First-principles data

| compound | system | method | remark | Ru 3d5/2 XPS peak position on a Fermi-referenced binding-energy scale calibrated with one measured line [eV] | Ru 3d5/2 binding energy shift relative to the substrate peak [eV] | Ru 3d5/2 BE shift from the substrate line (initial-state part only) [eV] | ΔBE_final(Ru 3d5/2) vs. substrate peak [eV] |
|---|---|---|---|---|---|---|---|
| Ru(0001), with a quarter layer of O in hcp hollows (2×2) | surface Ru atom (bonded to H and 9 Ru; 1.2 Å below the adsorbate-free surface's top heavy atom; one of 2 alike) beside reacted SiH3Cl (split into ClHSi (on O and Ru) and 2 × H (on Ru)), coverage 0.99 per nm² | r2SCAN ΔSCF on r2SCAN+rVV10 geometries | its lab check passed, but had no case like this; other products may be lower | 279.54 | -0.46 | -0.38 | -0.08 |